## ordered ZnSe0.875S0.125 [No. 216]
HSE results
calculated band gap with spin-orbit coupling: 2.40 eV